Calculated properties

SnO2 (tetragonal, P42/mnm) with 3.12% H occupancy of the O site (1.7×10²¹ cm⁻³), periodically repeated neutral dopants, lattice constants fixed at the undoped r2SCAN values, no SOC by HSE06 on r²SCAN geometries (remark: this method missed its lab check) -> rise of the absorption edge (undoped host with as many electrons in rigid bands) 1.856 eV, optical effective mass (undoped host with as many electrons in rigid bands) 0.430 m_e, unscreened plasma energy (undoped host with as many electrons in rigid bands) 2.35 eV
amorphous InGaO_x (In/Ga = 3/1), O atom (bonded to 3 Ga; 3.65 Å from the defect) at an O vacancy holding two H (charge 0; as two H on metals; the missing O was bonded to 2 In and 2 Ga; nearest metals Ga at 2.1 Å, In at 2.1 Å, Ga at 2.2 Å, In at 2.5 Å and Ga at 3.3 Å) by DFT (r2SCAN) (remark: such values missed their lab check; a learned potential made the glass) -> quadrupole coupling C_Q of ¹⁷O 3.28 MHz, field-gradient asymmetry η 0.14
solid Pd(C8H8NO)2 (C8H8NO has SMILES CC([O-])=Cc1ccccn1), molecular crystal, space group P21/c, Z = 2 in the primitive cell by r²SCAN-D4//rev-vdW-DF2 (remark: the same calculation in rev-vdW-DF2 missed its lab check on differences between like compounds; melting and decomposition are ignored; this method overstates metal-organics' vapor pressures, on average over tenfold) -> log10 of the vapor pressure in Pa (25 °C) -6.9, log10 of the vapor pressure in Pa (150 °C) 0.4, log10 of the vapor pressure in Pa (200 °C) 2.3, log10 of the vapor pressure in Pa (250 °C) 3.7, sublimation temperature at a vapor pressure of 1 Torr 469 K
polar o-ZrO2 with 6.25% of the cations replaced by Ce, (001) film, +1% biaxial strain, one Zr30Ce2O64 SQS by DFT (LDA) (remark: not checked against measurements) -> mean static permittivity (at fixed strain) 26.9, static permittivity normal to the film (at fixed strain) 28.3, mean optical permittivity 5.66, static permittivity along the long axis a (at fixed strain) 23.0, static permittivity along b (at fixed strain) 29.4, static permittivity along the polar axis c (at fixed strain) 28.3